Relaxed structures from a DFT study of an N vacancy near the interface of Si3N4 on the polar faces of GaN

They can include metastable forms and reference structures, such as a clean host or a free molecule. Learned potentials proposed many of the starting structures, and made any amorphous part.

A periodic cell (Ga75H21N145Si50, charge +3), relaxed in r2SCAN:
291
Lattice="11.4786 0 0 -0.4415 11.4701 0 -0.2932 -0.2245 23.9293" pbc="T T T"
H 7.239 10.257 0.002
N 10.198 1.244 0.419
N 9.193 4.316 0.646
N -0.024 6.593 0.644
N 4.314 11.054 0.745
N 1.703 0.404 0.809
N 7.004 1.924 0.764
N 3.876 2.69 0.843
N 6.154 4.946 0.756
N 3.05 5.742 0.83
N 2.161 8.817 0.831
N 10.543 9.615 0.796
N 5.266 8.052 0.881
N 0.792 3.546 0.958
N 8.306 7.325 0.951
N 7.43 10.371 0.987
Ga 8.73 2.444 1.285
Ga 9.237 10.948 1.326
Ga 0.431 1.623 1.413
Ga 5.725 3.133 1.432
Ga 4.75 6.24 1.415
Ga 1.792 6.995 1.405
Ga 10.11 7.851 1.436
Ga 0.85 10.162 1.403
Ga 6.538 0.238 1.45
Ga 3.388 0.869 1.456
Ga 2.656 4.067 1.539
Ga 10.927 4.832 1.493
Ga 7.858 5.523 1.475
Ga 3.92 9.312 1.494
Ga 6.992 8.589 1.573
N 8.803 2.483 3.272
N 9.225 10.927 3.29
N 6.539 0.177 3.391
N 3.482 0.928 3.396
N 0.367 1.715 3.356
N 5.67 3.239 3.372
N 2.59 3.986 3.445
N 10.961 4.808 3.381
N 7.887 5.524 3.38
N 4.817 6.295 3.373
N 1.697 7.065 3.362
N 10.105 7.838 3.356
N 3.912 9.346 3.403
N 0.821 10.108 3.362
N 7.005 8.594 3.465
Ga 1.698 0.428 4.014
Ga 10.097 1.218 4.013
Ga 7.018 1.97 3.982
Ga 0.815 3.487 4.027
Ga 9.205 4.242 4.021
Ga 6.106 5.012 4.03
Ga 3.036 5.795 4.023
Ga -0.048 6.587 4.048
Ga 8.346 7.316 4.042
Ga 2.127 8.847 4.034
Ga 10.538 9.644 4.001
Ga 7.46 10.41 4.016
Ga 3.921 2.707 4.052
Ga 5.23 8.066 4.064
Ga 4.351 11.137 4.062
N 7.013 1.978 5.937
N 10.534 9.645 5.946
N 1.696 0.45 5.97
N 10.097 1.218 5.963
N 3.912 2.733 5.988
N 0.816 3.502 5.967
N 9.215 4.265 5.954
N 6.119 5.026 5.963
N 3.028 5.8 5.966
N -0.061 6.575 5.979
N 8.344 7.334 5.969
N 5.23 8.086 5.989
N 2.134 8.868 5.973
N 7.459 10.406 5.958
N 4.349 11.15 5.998
Ga 6.564 0.2 6.606
Ga 3.455 0.957 6.631
Ga 0.386 1.723 6.635
Ga 8.766 2.483 6.603
Ga 5.682 3.239 6.604
Ga 2.585 4.015 6.615
Ga 10.984 4.781 6.607
Ga 7.884 5.547 6.583
Ga 4.792 6.295 6.614
Ga 1.717 7.081 6.609
Ga 10.104 7.874 6.61
Ga 7.005 8.619 6.584
Ga 3.9 9.362 6.617
Ga 0.815 10.145 6.633
Ga 9.218 10.906 6.62
N 8.76 2.501 8.548
N 7.881 5.572 8.515
N 1.721 7.092 8.544
N 6.999 8.63 8.523
N 6.551 0.199 8.563
N 3.451 0.973 8.58
N 0.393 1.731 8.602
N 5.673 3.243 8.551
N 2.583 4.022 8.568
N 10.995 4.794 8.553
N 4.794 6.293 8.555
N 10.111 7.909 8.554
N 3.899 9.357 8.555
N 0.823 10.155 8.6
N 9.216 10.913 8.573
Ga 9.207 4.306 9.132
Ga -0.052 6.608 9.139
Ga 8.338 7.363 9.127
Ga 5.242 8.084 9.147
Ga 10.089 1.232 9.192
Ga 6.995 1.983 9.193
Ga 3.905 2.756 9.215
Ga 0.836 3.518 9.242
Ga 6.13 5.024 9.166
Ga 3.019 5.806 9.2
Ga 2.139 8.864 9.219
Ga 7.446 10.399 9.184
Ga 4.322 11.145 9.164
Ga 1.713 0.452 9.281
Ga 10.548 9.684 9.277
N 8.35 7.399 11.046
N 10.066 1.258 11.129
N 9.197 4.356 11.058
N 6.14 5.004 11.12
N 3.01 5.815 11.149
N -0.058 6.653 11.06
N 5.256 8.055 11.09
N 4.275 11.108 11.103
N 6.991 1.973 11.166
N 3.905 2.771 11.177
N 0.827 3.54 11.243
N 2.15 8.848 11.178
N 7.43 10.404 11.153
N 1.73 0.454 11.277
N 10.556 9.759 11.311
Ga 10.962 4.885 11.636
Ga 6.477 0.163 11.694
Ga 8.775 2.575 11.684
Ga 7.871 5.644 11.701
Ga 4.797 6.263 11.715
Ga 10.098 7.918 11.73
Ga 7.005 8.605 11.712
Ga 3.94 9.297 11.726
Ga 3.508 0.984 11.831
Ga 0.347 1.727 11.846
Ga 5.676 3.242 11.781
Ga 1.679 7.065 11.798
Ga 9.128 11.015 11.84
Ga 2.605 4.064 11.899
Ga 0.924 10.127 11.973
H 0.181 1.513 13.382
N 6.059 -0.044 13.519
H 3.909 1.198 13.47
N 8.942 2.965 13.542
N 10.787 5.23 13.578
N 8.075 5.805 13.625
N 4.997 6.116 13.633
N 10.009 7.85 13.644
N 6.995 8.306 13.626
N 1.408 7.16 13.732
N 4.068 8.707 13.736
N 2.949 4.264 13.782
N 8.998 0.015 13.904
N 5.558 3.169 13.882
N 1.547 9.869 13.927
H -0.025 4.553 13.976
Si 9.137 4.592 14.042
H 6.528 3.392 14.129
Si 8.419 7.431 14.149
H 4.289 9.657 14.08
Si -0.206 6.855 14.247
Si 5.501 7.623 14.191
H 0.394 2.643 14.39
Si 4.541 4.656 14.367
Si 2.377 8.399 14.418
Si 5.493 1.317 14.491
H 9.279 10.977 14.454
Si 6.931 11.19 14.564
Si 8.775 1.718 14.68
N 0.505 3.383 15.096
N 7.187 1.377 15.226
Si 2.132 3.876 15.201
Si 0.846 10.65 15.201
N 1.448 0.857 15.484
N 9.17 4.345 15.717
N 10.632 10.625 15.717
N 4.609 0.474 15.901
N 10.025 1.823 15.909
N 3.302 2.756 15.879
N 5.716 7.646 15.934
N 8.508 7.85 15.892
N 6.612 10.198 15.896
N -0.369 6.783 16.031
Si 10.565 3.436 16.091
N 4.653 4.852 16.148
N 2.788 8.149 16.121
Si -0.163 0.81 16.276
Si 2.947 1.192 16.298
N 1.904 5.238 16.303
H 9.057 5.173 16.281
Si 7.075 8.624 16.412
Si 4.352 8.004 16.81
N 1.312 10.161 16.847
Si 9.864 7.601 16.916
Si 5.318 10.929 16.852
H 6.307 2.118 16.988
Si 4.425 3.353 17.034
Si 0.472 5.654 17.086
Si 3.35 5.391 17.161
Si -0.327 10.22 17.322
Si 2.584 9.354 17.463
N 4.319 9.633 17.471
N 11 4.149 17.57
N 5.61 2.366 17.702
H 6.896 6.297 17.803
N -0.155 0.332 18.017
N 2.491 1.417 17.955
N 10.477 8.858 18.038
N 6.94 0.19 18.141
N 3.797 6.796 18.095
N 7.213 8.856 18.116
N 9.535 6.492 18.191
N 3.335 4.061 18.257
H 1.971 0.655 18.365
Si 7.995 6.043 18.746
N 0.839 6.439 18.652
H 8.605 1.918 18.788
Si 9.794 3.806 18.834
Si 7.477 10.435 18.838
Si 2.45 2.789 18.991
Si 5.935 1.293 19.081
N 8.124 4.376 19.084
N 2.2 8.919 19.141
N 9.53 2.132 19.161
Si 2.306 7.19 19.247
Si 10.762 6.369 19.396
Si 10.411 0.67 19.46
N 9.093 10.612 19.54
Si 6.68 8.242 19.66
Si 10.274 9.276 19.713
N 4.986 0.01 19.889
Si 4.421 6.452 19.884
N 0.959 2.831 20.019
N 10.491 4.834 20.045
N 5.385 4.986 20.138
N 3.569 2.417 20.227
N 7.692 6.968 20.192
N 5.079 8.025 20.16
N 6.241 2.52 20.3
Si 7.025 4.032 20.345
N 6.727 9.866 20.278
N 2.193 0.255 20.526
Si 1.852 10.001 20.521
N 10.309 7.593 20.605
Si 4.768 3.446 20.718
N 0.117 9.812 20.656
Si 4.882 9.822 20.747
Si 3.79 0.811 20.765
Si 0.026 3.936 20.963
N 11.025 0.791 21.212
Si 1.157 1.454 21.152
H -0.238 10.622 21.187
Si 8.716 7.347 21.539
N -0.077 7.424 21.62
N 3.24 9.805 21.606
H 0.282 8.362 21.783
Si 7.326 10.149 21.895
N 8.392 0.322 22.143
N 7.345 4.224 22.088
N 8.31 8.799 22.248
N 0.58 4.843 22.345
N 4.121 0.928 22.442
N 10.286 3.039 22.352
N 4.504 3.673 22.401
N 5.599 10.177 22.359
Si 9.867 1.181 22.522
N 9.377 5.973 22.462
H 7.614 0.829 22.587
N 1.72 2.302 22.578
H 5.584 6.099 22.556
Si 8.893 4.341 22.836
Si -0.416 6.188 22.837
Si 4.101 10.811 22.934
Si 5.802 4.688 22.951
Si 3.488 2.393 23.057
Si 0.525 3.355 23.224
H 1.955 8.616 23.743
H 10.176 9.351 23.705
H 5.011 7.882 23.792
H 7.972 7.215 23.871

A periodic cell (Ga75H21N145Si50, charge +3), relaxed in r2SCAN:
291
Lattice="11.4786 0 0 -0.4415 11.4701 0 -0.2932 -0.2245 23.9293" pbc="T T T"
H 7.305 10.231 0.021
N 10.214 1.234 0.422
N 0.047 6.583 0.616
N 9.261 4.333 0.661
N 6.202 4.946 0.735
N 7.029 1.925 0.776
N 3.087 5.735 0.843
N 2.193 8.818 0.837
N 10.57 9.61 0.789
N 4.321 11.059 0.782
N 1.721 0.405 0.868
N 3.891 2.681 0.865
N 0.825 3.543 0.946
N 8.343 7.323 0.947
N 5.298 8.051 0.877
N 7.452 10.37 1.008
Ga 8.758 2.456 1.278
Ga 9.26 10.941 1.334
Ga 6.559 0.236 1.449
Ga 0.435 1.634 1.42
Ga 5.749 3.142 1.424
Ga 4.798 6.231 1.395
Ga 1.827 6.998 1.403
Ga 10.153 7.831 1.406
Ga 0.874 10.142 1.405
Ga 3.416 0.873 1.49
Ga 2.676 4.061 1.543
Ga 10.979 4.847 1.488
Ga 7.899 5.524 1.465
Ga 3.947 9.303 1.501
Ga 7.026 8.581 1.574
N 8.824 2.484 3.271
N 10.134 7.833 3.34
N 9.248 10.925 3.297
N 6.558 0.177 3.395
N 3.498 0.929 3.422
N 0.383 1.718 3.363
N 5.689 3.24 3.369
N 2.61 3.987 3.449
N 10.991 4.809 3.38
N 7.911 5.523 3.375
N 4.842 6.292 3.363
N 1.725 7.063 3.364
N 3.935 9.342 3.412
N 0.843 10.107 3.366
N 7.027 8.591 3.468
Ga 1.711 0.427 4.023
Ga 10.112 1.218 4.016
Ga 7.038 1.972 3.977
Ga 0.835 3.49 4.032
Ga 9.231 4.244 4.014
Ga 6.132 5.013 4.025
Ga 3.062 5.795 4.02
Ga -0.023 6.587 4.046
Ga 8.374 7.314 4.033
Ga 2.15 8.844 4.035
Ga 10.556 9.637 3.997
Ga 7.478 10.408 4.015
Ga 3.942 2.712 4.057
Ga 5.254 8.06 4.062
Ga 4.373 11.133 4.067
N 7.024 1.98 5.936
N 10.546 9.644 5.944
N 1.705 0.45 5.978
N 10.109 1.218 5.966
N 3.924 2.735 5.994
N 0.83 3.502 5.973
N 9.23 4.265 5.951
N 6.132 5.025 5.962
N 3.042 5.798 5.966
N -0.047 6.574 5.979
N 8.359 7.333 5.964
N 5.242 8.083 5.991
N 2.144 8.867 5.976
N 7.471 10.407 5.959
N 4.359 11.151 6.004
Ga 6.576 0.202 6.605
Ga 3.465 0.959 6.635
Ga 0.395 1.726 6.641
Ga 8.776 2.484 6.602
Ga 5.693 3.239 6.606
Ga 2.597 4.016 6.619
Ga 10.996 4.781 6.607
Ga 7.898 5.547 6.577
Ga 4.804 6.292 6.613
Ga 1.729 7.078 6.609
Ga 10.118 7.872 6.607
Ga 7.019 8.617 6.579
Ga 3.912 9.362 6.615
Ga 0.824 10.144 6.634
Ga 9.229 10.905 6.618
N 8.763 2.5 8.55
N 7.885 5.57 8.511
N 1.724 7.088 8.547
N 7.004 8.63 8.52
N 6.553 0.202 8.562
N 3.453 0.978 8.586
N 0.396 1.735 8.607
N 5.673 3.243 8.556
N 2.585 4.022 8.575
N 11 4.792 8.555
N 4.794 6.288 8.556
N 10.117 7.909 8.55
N 3.9 9.359 8.554
N 0.823 10.156 8.6
N 9.221 10.915 8.573
Ga 9.21 4.305 9.13
Ga -0.052 6.606 9.139
Ga 8.345 7.362 9.12
Ga 5.244 8.082 9.135
Ga 10.093 1.233 9.196
Ga 6.996 1.985 9.195
Ga 3.905 2.76 9.23
Ga 6.134 5.022 9.163
Ga 3.019 5.803 9.208
Ga 2.138 8.862 9.213
Ga 7.448 10.403 9.179
Ga 4.323 11.148 9.165
Ga 1.714 0.455 9.283
Ga 0.84 3.52 9.253
Ga 10.547 9.682 9.278
N 8.353 7.395 11.039
N 10.065 1.259 11.135
N 9.194 4.354 11.056
N 6.138 5.001 11.118
N -0.07 6.648 11.06
N 5.248 8.049 11.074
N 7.422 10.412 11.147
N 4.268 11.112 11.102
N 6.983 1.978 11.169
N 3.894 2.781 11.201
N 3.001 5.813 11.166
N 2.136 8.844 11.17
N 1.719 0.458 11.269
N 0.828 3.546 11.259
N 10.545 9.754 11.313
Ga 10.953 4.883 11.647
Ga 6.467 0.169 11.695
Ga 8.77 2.575 11.685
Ga 7.87 5.642 11.693
Ga 4.794 6.257 11.706
Ga 10.095 7.913 11.742
Ga 7.002 8.606 11.679
Ga 3.929 9.296 11.701
Ga 5.669 3.245 11.789
Ga 1.658 7.065 11.796
Ga 9.121 11.017 11.844
Ga 3.493 0.98 11.857
Ga 0.345 1.731 11.858
Ga 2.598 4.069 11.938
Ga 0.912 10.133 11.961
H 0.197 1.55 13.4
N 6.063 0.005 13.529
H 3.828 1.183 13.461
N 8.923 2.966 13.539
N 10.769 5.218 13.59
N 8.054 5.8 13.619
N 4.993 6.112 13.628
N 6.979 8.309 13.577
N 1.374 7.153 13.733
N 9.992 7.825 13.659
N 4.045 8.714 13.688
N 8.997 0.021 13.901
N 5.544 3.181 13.923
N 2.931 4.322 13.862
N 1.52 9.876 13.899
H -0.047 4.539 13.991
H 4.261 9.659 14.049
H 6.52 3.416 14.144
Si 9.117 4.587 14.056
Si 8.384 7.434 14.14
Si 5.486 7.645 14.145
Si -0.232 6.83 14.293
H 0.45 2.688 14.448
Si 4.545 4.682 14.435
Si 2.348 8.409 14.383
Si 5.542 1.355 14.532
H 9.287 10.989 14.455
Si 6.937 11.194 14.569
Si 8.791 1.723 14.684
N 0.515 3.43 15.156
Si 0.833 10.652 15.19
N 7.209 1.382 15.255
Si 2.118 3.967 15.321
N 1.465 0.854 15.504
N 9.15 4.335 15.726
N 10.611 10.656 15.655
N 4.614 0.533 15.897
N 10.042 1.835 15.901
N 3.282 2.815 15.935
N 5.684 7.661 15.861
N 8.444 7.849 15.86
N 6.6 10.191 15.885
Si 10.554 3.451 16.119
N -0.419 6.733 16.088
N 2.755 8.159 16.051
N 4.637 4.888 16.21
Si -0.16 0.81 16.28
Si 2.946 1.232 16.313
H 8.99 5.128 16.33
Si 7.021 8.604 16.415
N 1.892 5.282 16.478
Si 4.322 8.019 16.726
N 1.239 10.102 16.828
Si 5.299 10.929 16.83
Si 9.746 7.526 16.92
H 6.297 2.141 17.063
Si 4.413 3.398 17.106
Si 0.412 5.655 17.222
Si 3.377 5.473 17.312
Si -0.407 10.173 17.258
Si 2.529 9.318 17.428
N 4.257 9.657 17.375
N 10.965 4.131 17.616
N 5.559 2.332 17.753
H 6.635 6.161 17.805
N 10.377 8.82 17.942
N -0.182 0.285 17.993
N 2.473 1.447 17.97
N 3.902 6.919 18.029
N 6.891 0.126 18.132
N 9.265 6.386 18.116
N 7.081 8.79 18.132
H 1.903 0.698 18.341
N 3.354 4.093 18.346
H 8.588 1.849 18.759
Si 9.727 3.759 18.828
Si 7.718 5.918 18.76
N 0.545 6.41 18.868
Si 7.42 10.364 18.851
Si 2.454 2.803 19.046
N 8.064 4.253 19.04
Si 5.909 1.204 19.079
N 9.504 2.075 19.148
N 2.324 8.973 19.174
Si 10.376 0.613 19.437
Si 10.366 6.365 19.437
Si 3.479 7.657 19.499
N 9.038 10.586 19.497
Si 10.159 9.201 19.629
Si 6.493 8.181 19.687
N 4.926 -0.01 19.894
N 0.93 2.823 20.033
N 5.65 4.686 20.148
N 10.319 4.778 20.096
Si 1.501 6.784 20.249
N 7.413 6.851 20.248
N 4.861 8.267 20.186
N 6.304 2.316 20.349
N 3.583 2.399 20.262
N 6.698 9.828 20.308
Si 7.124 3.846 20.413
N 9.868 7.7 20.361
N 2.146 0.262 20.516
N 0.078 9.727 20.548
Si 1.806 10.022 20.526
Si 3.742 0.791 20.797
Si 4.837 3.36 20.778
Si 4.857 9.928 20.793
Si -0.084 3.88 20.957
H -0.306 10.479 21.139
N 10.993 0.75 21.202
Si 1.114 1.435 21.155
Si 8.625 7.362 21.497
H 0.284 8.168 21.556
N 0.686 7.233 21.718
N 3.172 9.864 21.66
Si 7.28 10.119 21.92
N 7.472 4.101 22.138
N 8.376 0.294 22.17
N 0.624 4.756 22.282
N 8.174 8.742 22.334
N 10.321 3.008 22.359
N 4.557 3.616 22.444
N 9.496 6.029 22.436
N 5.563 10.229 22.391
N 4.103 0.917 22.465
Si 9.856 1.149 22.519
H 5.683 6.033 22.459
H 7.609 0.8 22.633
N 1.727 2.237 22.594
Si -0.239 6.188 22.783
Si 8.998 4.376 22.852
Si 5.886 4.642 22.915
Si 4.054 10.808 22.972
Si 3.49 2.374 23.08
Si 0.553 3.309 23.208
H 1.959 8.589 23.746
H 10.201 9.359 23.698
H 5.047 7.888 23.788
H 8.001 7.253 23.869

A periodic cell (Ga75H21N145Si50, charge +3), relaxed in r2SCAN:
291
Lattice="11.4786 0 0 -0.4415 11.4701 0 -0.2932 -0.2245 23.9293" pbc="T T T"
N 10.19 1.229 0.407
N 6.942 2.212 0.579
N 9.283 4.301 0.709
N 4.325 11.006 0.73
N 1.703 0.339 0.824
N 6.252 4.827 0.764
N 5.309 8.009 0.845
N 3.867 2.609 0.912
N 3.082 5.685 0.857
N 0.027 6.458 0.886
N 2.188 8.764 0.888
N 10.555 9.589 0.91
N 0.833 3.495 0.973
N 8.338 7.307 0.965
N 7.442 10.42 0.962
Ga 6.519 0.273 1.305
Ga 8.79 2.469 1.272
Ga 4.823 6.164 1.31
Ga 9.264 10.935 1.349
Ga 0.45 1.587 1.407
Ga 3.376 0.791 1.492
Ga 7.905 5.503 1.501
Ga 1.845 6.945 1.495
Ga 10.155 7.799 1.5
Ga 7.022 8.592 1.543
Ga 3.955 9.253 1.494
Ga 0.868 10.102 1.455
Ga 2.653 4.021 1.573
Ga 10.983 4.749 1.604
Ga 5.589 3.168 1.665
N 8.787 2.458 3.244
N 6.55 0.219 3.272
N 4.852 6.265 3.325
N 9.236 10.918 3.307
N 3.483 0.898 3.422
N 0.376 1.691 3.36
N 7.91 5.512 3.409
N 1.735 7.036 3.431
N 10.123 7.81 3.412
N 7.022 8.594 3.44
N 3.94 9.326 3.402
N 0.84 10.079 3.406
N 5.665 3.216 3.509
N 2.604 3.957 3.478
N 10.98 4.753 3.475
Ga 1.697 0.398 4.039
Ga 10.107 1.203 4.016
Ga 7.04 1.943 4.022
Ga 9.21 4.221 4.05
Ga 3.082 5.767 4.039
Ga 5.253 8.036 4.042
Ga 10.547 9.624 4.022
Ga 7.459 10.416 3.976
Ga 4.378 11.122 4.037
Ga 3.89 2.667 4.119
Ga 0.833 3.449 4.076
Ga 6.13 5.031 4.066
Ga -0.025 6.556 4.087
Ga 8.357 7.313 4.057
Ga 2.156 8.827 4.061
N 7.449 10.408 5.924
N 1.698 0.438 5.985
N 10.098 1.215 5.961
N 7.02 1.962 5.953
N 3.909 2.715 6.03
N 0.827 3.483 6.002
N 9.211 4.249 5.974
N 6.124 5.02 5.985
N 3.045 5.78 5.979
N -0.055 6.562 6.009
N 8.342 7.329 5.978
N 5.236 8.069 5.971
N 2.144 8.858 5.991
N 10.533 9.639 5.96
N 4.365 11.142 5.975
Ga 6.566 0.187 6.618
Ga 3.459 0.934 6.644
Ga 8.771 2.471 6.624
Ga 5.684 3.231 6.618
Ga 2.588 4.006 6.647
Ga 10.988 4.766 6.622
Ga 7.888 5.543 6.598
Ga 4.798 6.29 6.629
Ga 1.73 7.067 6.616
Ga 10.106 7.865 6.617
Ga 7.003 8.618 6.573
Ga 3.914 9.353 6.607
Ga 0.816 10.133 6.642
Ga 9.21 10.901 6.611
Ga 0.387 1.709 6.655
N 7.874 5.571 8.521
N 1.72 7.085 8.545
N 6.991 8.636 8.509
N 3.898 9.358 8.54
N 6.544 0.2 8.564
N 3.447 0.968 8.582
N 0.384 1.728 8.609
N 8.754 2.497 8.556
N 5.667 3.242 8.557
N 2.578 4.019 8.589
N 10.991 4.788 8.561
N 4.788 6.291 8.561
N 10.103 7.907 8.554
N 0.815 10.154 8.598
N 9.202 10.914 8.56
Ga 9.201 4.305 9.133
Ga -0.058 6.607 9.133
Ga 8.328 7.367 9.12
Ga 5.236 8.084 9.14
Ga 10.082 1.227 9.196
Ga 6.987 1.985 9.199
Ga 3.9 2.751 9.229
Ga 6.122 5.022 9.172
Ga 3.013 5.804 9.213
Ga 2.135 8.862 9.204
Ga 7.437 10.4 9.185
Ga 4.313 11.143 9.166
Ga 1.707 0.452 9.28
Ga 0.83 3.514 9.256
Ga 10.536 9.686 9.267
N 9.185 4.361 11.049
N -0.074 6.658 11.047
N 8.329 7.407 11.033
N 10.051 1.263 11.124
N 6.122 5.008 11.119
N 5.235 8.056 11.072
N 7.41 10.414 11.149
N 4.256 11.117 11.094
N 6.976 1.988 11.164
N 3.892 2.778 11.185
N 0.815 3.544 11.249
N 2.993 5.819 11.156
N 2.134 8.855 11.152
N 1.714 0.47 11.255
N 10.534 9.769 11.287
Ga 10.949 4.89 11.628
Ga 6.455 0.18 11.68
Ga 8.763 2.583 11.678
Ga 7.856 5.648 11.684
Ga 4.779 6.267 11.715
Ga 10.081 7.926 11.706
Ga 6.979 8.611 11.694
Ga 3.921 9.306 11.7
Ga 3.486 0.988 11.847
Ga 0.332 1.731 11.843
Ga 5.658 3.252 11.79
Ga 1.66 7.078 11.782
Ga 9.111 11.024 11.839
Ga 2.591 4.069 11.917
Ga 0.902 10.144 11.93
H 0.165 1.51 13.377
N 6.035 0.019 13.502
H 3.836 1.205 13.461
N 8.936 2.981 13.527
N 10.77 5.246 13.554
N 8.048 5.805 13.598
N 4.961 6.126 13.631
N 9.975 7.859 13.61
N 6.948 8.303 13.597
N 1.374 7.216 13.707
N 4.04 8.741 13.689
N 2.922 4.28 13.801
N 1.523 9.949 13.847
N 8.986 0.044 13.876
N 5.536 3.194 13.896
H -0.043 4.576 13.971
Si 9.122 4.608 14.028
H 4.276 9.685 14.039
H 6.506 3.429 14.136
Si 8.379 7.434 14.103
Si -0.237 6.871 14.218
Si 5.452 7.639 14.173
H 0.37 2.69 14.373
Si 4.509 4.679 14.396
Si 2.333 8.48 14.352
H 9.268 11.011 14.439
Si 5.5 1.366 14.507
Si 6.919 11.23 14.523
Si 8.77 1.743 14.67
N 0.477 3.422 15.085
Si 0.835 10.761 15.11
N 7.185 1.404 15.223
Si 2.112 3.892 15.226
N 1.454 0.956 15.456
N 10.627 10.707 15.62
N 9.149 4.361 15.7
N 8.453 7.856 15.817
N 6.595 10.219 15.825
N 4.609 0.523 15.896
N 10.004 1.846 15.906
N 3.314 2.806 15.91
N 5.646 7.675 15.916
N -0.417 6.756 15.983
N 2.748 8.315 16.041
Si 10.536 3.455 16.083
N 4.636 4.896 16.181
Si -0.158 0.863 16.255
Si 2.942 1.247 16.316
N 1.877 5.235 16.338
H 9.02 5.173 16.285
Si 7.034 8.643 16.333
N 1.296 10.274 16.744
Si 9.787 7.567 16.846
Si 4.275 8.031 16.79
Si 5.345 10.968 16.807
H 6.326 2.166 17.07
Si 4.441 3.393 17.078
Si 0.407 5.636 17.057
Si 3.321 5.4 17.215
Si -0.347 10.235 17.213
Si 2.629 9.566 17.329
H 6.921 5.883 17.406
N 4.344 9.686 17.431
N 10.999 4.138 17.566
N 5.604 2.384 17.767
N 10.446 8.861 17.873
N -0.139 0.333 17.97
N 2.499 1.454 17.985
N 3.552 6.892 18.007
N 7.211 8.9 18.021
N 6.929 0.186 18.096
N 9.39 6.407 18.055
N 3.377 4.089 18.314
H 1.901 0.725 18.35
Si 7.832 5.859 18.558
N 0.693 6.528 18.602
Si 2.099 7.442 18.676
H 8.688 1.932 18.783
Si 7.488 10.454 18.793
Si 9.86 3.799 18.868
N 2.167 9.068 19.003
Si 5.93 1.218 19.087
Si 2.527 2.816 19.055
N 8.183 4.27 19.121
N 9.604 2.124 19.189
Si 10.447 0.644 19.436
Si 10.528 6.466 19.359
N 9.094 10.633 19.447
Si 6.61 8.277 19.491
Si 10.187 9.236 19.562
N 4.957 -0.066 19.872
N 7.221 6.759 19.896
N 10.541 4.899 20.042
N 1.034 2.897 20.078
N 5.066 8 20.202
N 6.755 9.851 20.231
N 3.666 2.393 20.273
N 5.654 4.744 20.345
N 9.844 7.72 20.254
N 6.38 2.287 20.383
Si 7.185 3.8 20.423
N 2.17 0.261 20.523
N 0.083 9.732 20.523
Si 1.792 10.009 20.475
Si 4.862 9.733 20.742
Si 3.785 0.749 20.765
Si 5.74 6.429 20.764
Si 4.942 3.283 20.859
Si 0.114 4.057 20.978
N 11.047 0.788 21.204
Si 1.163 1.47 21.168
H -0.297 10.43 21.175
N 3.187 9.741 21.569
H 7.605 0.981 21.92
Si 9.481 7.694 21.937
Si 7.349 10.143 21.856
H 0.291 8.381 22.041
N 8.4 0.35 22.05
N 7.586 3.836 22.21
H 5.769 6.516 22.243
N 8.402 8.911 22.326
N 5.592 10.115 22.333
N 10.42 3.065 22.391
N 0.69 4.908 22.393
N 4.069 0.794 22.459
Si 9.88 1.184 22.486
N 1.777 2.288 22.608
N 4.754 3.343 22.557
N 9.512 5.962 22.57
N -0.333 7.796 22.571
Si 9.08 4.333 22.892
Si 4.065 10.692 22.9
Si 3.503 2.252 23.118
Si -0.297 6.199 23.078
Si 0.597 3.37 23.233
Si 6.274 3.457 23.363
H 5.059 7.881 23.758
H 1.904 8.533 23.798
H 10.287 9.296 23.823
H 8.006 7.129 23.877
H 7.118 10.006 23.901
